Simulation summary

lanthanum-doped tetragonal Hf<sub>0.5</sub>Zr<sub>0.5</sub>O<sub>2</sub> (space group P42/nmc) with La on 12.5% of its cation sites and compensating vacancies on 3.12% of its O sites, clamped to the polar phase's (001) plane at -2% biaxial strain, in its own lowest orientation, one quasi-random Hf14Zr14La4O62 cell by HSE06 on r²SCAN+rVV10 geometries (remark: the same calculation in r2SCAN+rVV10 missed its lab check; the tetragonal cell is distorted, and is tetragonal only on average) -> energy relative to the monoclinic film -25.7 meV per formula unit
Ga-doped antipolar orthorhombic Pbca ZrO<sub>2</sub> with 12.5% Ga on the cation sites and 3.12% charge-compensating O vacancies on the O sites, clamped to the polar phase's (001) plane at +2% biaxial strain, in its own lowest orientation, one quasi-random Zr28Ga4O62 cell by PBEsol (remark: not checked against measurements) -> energy relative to the monoclinic film 82.0 meV per formula unit